AlPd5Mg2 (Pbam, No. 55), Pb_Mg, site fraction 1/8 by r2SCAN meta-GGA => unit-cell edge length a 5.473 Å, b 10.70 Å, lattice constant c 4.143 Å, average distance from the impurity site to the 12 nearest atoms 2.861 Å, relative change in mean atomic volume 1.777 %
Rh3Ir4 (I4/mmm, No. 139), (101) surface plane, thickness t = 8.0 Å by DFT (PBEsol) => density of electronic states g(E) within roughly 0.2 eV on either side of the Fermi level 1.384 states/eV per atom
KNa2Cu3P2 (R-3m), neutral H interstitial, 32-atom cell, from the pure elements by LAK (remark: doubtful: it includes the strain energy of another functional's geometry) => E_form 0.9 eV
SnPbSSe (P2/m, No. 10), Pb_i[0], relative to the pure elements, supercell of 32 atoms by r2SCAN meta-GGA => E_form 2.3 eV
Al4In3P2As5 (Cm, No. 8) by MACE-MPA-0 (machine-learned potential) => VRH shear modulus G 29.07 GPa, Young's modulus (Voigt–Reuss–Hill average) 76.61 GPa, polycrystalline Poisson's ratio ν (Hill average) 0.318, Vickers hardness (empirical model) 4.389 GPa, isotropic aggregate V_P 5.076 km/s, aggregate shear-wave velocity V_S 2.623 km/s
AlGa6P7 (R3m, No. 160), As_P (site 3 of 7), site fraction 1/21 by revPBE0 => computed width of the largest electronic gap close to E_F 2.966 eV, computed HOMO-LUMO energy gap ΔE_HL 2.966 eV
CrRbSe2 (R3m, No. 160), (11-20) surface plane, thickness t = 5.7 Å by BLYP => ionisation energy 2.7 eV
InZr2N (Cmcm, No. 63), (001) surface plane, thickness t = 9.2 Å by PET-OMAD-S (machine-learned potential) => γ_surf 1.3 J/m^2
Pb3SSe2 (C2/c), (010) surface, 19.2 Å film by r2SCAN meta-GGA => computed E_g^dir 0.458 eV
Pd3Mg2As2 (C2/m, No. 12) by DFT (PBEsol) => density of electronic states g(E) within roughly 0.4 eV on either side of the Fermi level 0.375 states/eV per atom
Rh5Ge2Si (Pbam, No. 55), (100) surface plane, thickness t = 5.4 Å by r2SCAN+D3(BJ) => vacuum work function 4.5 eV
ScIn3GaN5 (R3m), (11-20) surface, 3.4 Å film by r2SCAN+rVV10 => E_vac − E_CBM 3.4 eV
NiBaSb (P213, No. 198) by DFT (PBEsol) => atomic volume 26 Å³ per atom
Ni7MnMg4 (P2/m, No. 10), pair in the far arrangement by DFT (PBEsol) => density of electronic states g(E) within roughly 0.4 eV on either side of the Fermi level 0.820 states/eV per atom, largest local magnetic moment (spin contribution) 2.846 μB, energy of the pair relative to the two isolated defects -0.019 eV
La9In3C2 (P-3m1), neutral C vacancy, 28-atom cell by HSEsol => density of electronic states g(E) within roughly 0.4 eV on either side of the Fermi level 0.714 states/eV per atom
In5Sn3 (P4/mmm), neutral In vacancy (site 3 of 3), 32-atom cell by r2SCAN+D3(BJ) (remark: doubtful) => density of electronic states g(E) within roughly 0.4 eV on either side of the Fermi level 0.453 states/eV per atom
NbRhNi4 (F-43m), neutral Ni vacancy, 24-atom cell, from the pure elements by mBEEF (remark: doubtful: it includes the strain energy of another functional's geometry) => E_form 1.6 eV
2H-niobium disulfide, F_S, site fraction 1/16 by r2SCAN+SOC (remark: doubtful: the cells may differ in a second way, such as a distortion that only some of them made, so their differences needn't come from the stated change) => density of electronic states g(E) within roughly 0.4 eV on either side of the Fermi level 0.573 states/eV per atom
AgCu6 (R-3) by r2SCAN meta-GGA => density of electronic states g(E) within roughly 0.4 eV on either side of the Fermi level 0.286 states/eV per atom
In2AlPAs2 (P3m1), Sb substituting for As (site 3 of 4), 1 in 16 by HSE06 hybrid DFT => computed width of the largest electronic gap close to E_F 0.961 eV, computed HOMO-LUMO energy gap ΔE_HL 0.961 eV
Al3As2Sb (Pmn21, No. 31), Sn_Al (next to 4 As), site fraction 1/12 by HSE06 hybrid DFT => computed width of the largest electronic gap close to E_F 0.801 eV, computed HOMO-LUMO energy gap ΔE_HL 0.000 eV
SnLiBr3, sheet by HSE06 hybrid DFT => ionisation energy 7.0 eV
Ru3Nb (P63/mmc, No. 194), (0001) surface plane, thickness t = 6.5 Å by DFT (PBEsol) => vacuum work function 4.7 eV
Co2Ni2PdPt5Cu6 (P1) by r2SCAN meta-GGA => total magnetic moment per atom 0.4 μB/atom